Simulation summary

PbHg2I3Cl3 [R3]
functional: a switching path (energies and Berry phases in r²SCAN+rVV10)
intrinsic coercive field: 12.0 MV/cm

sodium stannite (Na2SnO2) [P2_12_12_1]
functional: r²SCAN+rVV10
ΔHf: -1.6 eV atom⁻¹

cubic lanthanum trihydride
functional: r2SCAN
ΔHf: -0.7 eV atom⁻¹

NbO(AsO4) [P4/n]
functional: r2SCAN
mass per unit volume: 4.68 g cm⁻³
decomposition energy (negative if stable): -49 meV atom⁻¹
cohesive energy per atom: 5.47 eV atom⁻¹

LiSc2F7 [P4/mbm]
functional: r2SCAN
mass per unit volume: 2.86 g cm⁻³
decomposition energy (negative if stable): 75 meV atom⁻¹
cohesive energy per atom: 5.55 eV atom⁻¹

RbBaIrH6 [P4/nmm]
functional: r2SCAN
net magnetization: 0.0 μ_B/atom

BaCa [Pm-3m]
functional: r2SCAN
net magnetization: 0.0 μ_B/atom

barium magnesium rhenium oxide (Ba2MgReO6) [Fm-3m]
functional: r2SCAN
⟨ε2^inter⟩ (λ = 800–2500 nm): 0.2
spectrally averaged (700–1350 nm) volume-normalised absorption of a small nanosphere in water: 0.5 μm² per μm³
spectrally averaged (400–700 nm) volume-normalised absorption of a small nanosphere in water: 0.6 μm² per μm³

Rb2HgS2 [I4/mmm]
functional: r²SCAN+rVV10
mass per unit volume: 3.93 g cm⁻³
decomposition energy (negative if stable): 6 meV atom⁻¹
cohesive energy per atom: 2.70 eV atom⁻¹

ordered In0.5Ga0.5Br [Pmma]
functional: DD-RSH-CAM with spin-orbit coupling
theoretical energy band gap: 1.4 eV

LiHgBi [F-43m]
functional: r2SCAN
mass per unit volume: 8.72 g cm⁻³
cohesive energy per atom: 1.71 eV atom⁻¹
electronic density of states at the Fermi level N(EF): 0.122 per eV per atom

CaNiAs [P63/mmc]
functional: PBEsol
ΔHf: -0.8 eV atom⁻¹

KCe(BO3)(TeO3) [R3]
functional: HSE06
theoretical minimum direct band gap: 3.30 eV

Hf2Ta5Pd [P4/mmm]
functional: r2SCAN
net magnetization: 0.0 μ_B/atom

Na2PdS2 [Cmc2_1]
functional: r²SCAN+rVV10
static dielectric constant ε0: 10

hexagonal antiperovskite NaBa3N
functional: r²SCAN+rVV10
V/N: 43 Å3/atom